formula & space group & case & theory & remark & result \\
\hline
rhombohedral InGa₃Te₂Se₂ & R3m & -0.5% isotropic strain within the (0001) plane & r2SCAN+D3(BJ) & without LO-TO splitting & highest zone-center phonon frequency 292 cm⁻¹ \\
Mg2GaPN4 & Pmn21 & +0.8% biaxial strain in the (001) plane & r2SCAN+D3(BJ) & - & lowest optical phonon at the zone centre (negative if imaginary) 155.2 cm⁻¹; mean electronic relative permittivity 4.363; long-wavelength refractive index (mean over directions) 2.089 \\